We ran DFT (r2SCAN) on Hf₃ZrN (Immm) and found that its Hf 5d PDOS per atom integrated over occupied states is 2.9, its barycentre of the filled part of the Hf 5d band referenced to the Fermi energy is -1.61 eV, its Zr 4d PDOS per atom integrated over occupied states is 2.9, its barycentre of the filled part of the Zr 4d band referenced to the Fermi energy is -1.91 eV, its N 2p PDOS per atom integrated over occupied states is 4.1 and its barycentre of the filled part of the N 2p band referenced to the Fermi energy is -5.15 eV.
We ran r²SCAN+rVV10 on Tl₂AgCaBr₅ (Cmc2₁) and found that its formation energy from the elements is -1.3 eV atom⁻¹.
We ran DFT (r2SCAN) on Ca3Ni4Ge2 (C2/m) and found that its ħω_p (intraband, unscreened) is 3.79 eV, its unscreened plasma energy (minimum over polarisation directions) is 1.48 eV, its lowest plasmon energy ħω_pl is 12.79 eV, its LSPR quality factor −ε′/ε″ (λ = 633 nm) is 0.15, its total solar absorptance of an opaque surface is 43 % and its luminous transmittance T_lum for a 10 nm thin film is 36 %.
When Sr₂SbI (R-3m) is calculated with r²SCAN+rVV10, the abs(CQ) for Sb is 75.1 MHz, the position of the highest-frequency peak in the antimony NQR spectrum is 22.5 MHz, the principal EFG component Vzz at the I site is -5.28 ×10²¹ V/m², the quadrupole asymmetry parameter for iodine is 0.00, the abs(CQ) for I is 87.8 MHz and the position of the highest-frequency peak in the iodine NQR spectrum is 26.3 MHz.